| Compound | Case | Theory | Remark | Peak cross-section of the O K-edge absorption (1st of 2 peaks) [Mb] | Peak cross-section of the O K-edge absorption (2nd of 2 peaks) [Mb] |
|---|---|---|---|---|---|
| low-density amorphous InGaZnO<sub>4</sub> (5.53 g/cm³) | O atom (neighbours Ga at 1.82 Å (which has 4 O), Zn at 1.98 Å (5 O), In at 2.14 Å (4 O); 2.4 Å from the defect) at an O vacancy (charge 0; the missing O was bonded to 1 In and 2 Ga; nearest metals Ga at 1.6 Å, In at 1.7 Å, Ga at 2.5 Å, Zn at 3.0 Å and Ga at 3.5 Å), convolved with a 1 eV broadening function, energies calibrated on the observed peak of ZnO | r2SCAN with half a core hole | not checked against measurements; a learned potential made the glass | 1.34 | 0.92 |